PET-OMat-S (machine-learned potential) run on (110) FeNi₂ surface (#139), d_slab = 3.5 Å finished: γ_surf = 2.41 J/m²